geikielite (magnesium titanate) in R-3
functional: PBEsol
static dielectric constant: 19
experiment: static permittivity = 17 (ceramic, at 1 MHz)

F7 K1 Lu2 in Cmmm
functional: r²SCAN
static dielectric constant: 11

Al1 C1 Ga3 O4 in Cc
functional: r²SCAN
static dielectric constant: 7

Ca1 Cd2 Sb2 in P-3m1, pressure: 8 GPa
functional: r²SCAN
remark: doubtful
static dielectric constant: 18

ScIn2Ga2N5 in Imm2
functional: PBEsol
remark: doubtful
static dielectric constant: 13

Ag1 Au1 Cs2 S4 Ti1 in C222, pressure: 1.5 GPa
functional: r²SCAN
static dielectric constant: 8

K1 Na2 Rb1 Se2 in P4mm
functional: r²SCAN
static dielectric constant: 8

CsLuO2 in P63/mmc, on the lattice of RbLuO2
functional: r2SCAN+D3(BJ)-ATM
static dielectric constant: 13

Ca1 O6 Sb2 Ti1 in R3
functional: PBEsol
static dielectric constant: 18

Ag1 Cu2 Fr1 Se2 in C2/m, +2% (010) biaxial strain, out-of-plane dimension fixed
functional: PBEsol
static dielectric constant: 8

Ag2 B1 In1 S4 in I-4
functional: PBEsol
remark: doubtful
static dielectric constant: 11

Mg2SeTe in I-42d, -2.4% biaxial strain in the (001) plane
functional: r²SCAN
static dielectric constant: 7

As1 O5 Ta1 in P4/nmm
functional: PBEsol
static dielectric constant: 18

Ba3 O1 Se4 Si1 in R3m
functional: PBEsol
static dielectric constant: 13

Cl4 Cs2 K1 Rb1 in P2/m
functional: PBEsol
static dielectric constant: 6

Be1 Mg1 P4 Si2 in I-4
functional: r²SCAN
static dielectric constant: 10

CaBiAsO6 in P312, +1% biaxial strain in the (11-20) plane, other dimensions held
functional: r²SCAN
static dielectric constant: 12

Ac1 H1 Na1 Sb1 in P-6m2
functional: r²SCAN
remark: doubtful
static dielectric constant: 24

InGaN2 in R-3m, +1.6% biaxial strain in the (10-10) plane
functional: PBEsol
remark: doubtful
static dielectric constant: 88

Cd2 Mg2 Se1 Te3 in Pmm2
functional: PBEsol
remark: doubtful
static dielectric constant: 10

Be1 Li1 P1 in R-3m
functional: PBEsol
static dielectric constant: 12

F4 H2 K1 Rb1 in I422, pressure: 8 GPa
functional: LDA
static dielectric constant: 5

Br1 Cl5 N2 Y4 in Cm
functional: r²SCAN
static dielectric constant: 8

CaAgPO4 in I-4
functional: r²SCAN
static dielectric constant: 7